{"compound": "W2Rh5Pt5", "space_group": "C2/m", "method": "DFT-r2SCAN", "interband ε2 (3 eV)": 25, "interband ε2 (5 eV)": 6.4}
{"compound": "CePr3Pm2N6", "space_group": "C2/m", "method": "DFT-r2SCAN", "interband ε2 (0.5 eV)": 4.1, "interband ε2 (0.75 eV)": 5.3, "interband ε2 (1 eV)": 11, "interband ε2 (1.25 eV)": 5.5, "interband ε2 (1.5 eV)": 1.8, "interband ε2 (2 eV)": 4.5}
{"compound": "Sc7Rh2Te2", "space_group": "Imm2", "method": "DFT-r2SCAN", "interband ε2 (3 eV)": 12, "interband ε2 (5 eV)": 7.3}
{"compound": "Ac2AgOsO8", "space_group": "P-1", "method": "DFT-r2SCAN", "interband ε2 (0.5 eV)": 0.32, "interband ε2 (0.75 eV)": 0.73, "interband ε2 (1 eV)": 0.86, "interband ε2 (1.25 eV)": 1.7, "interband ε2 (1.5 eV)": 2.8, "interband ε2 (2 eV)": 7.4}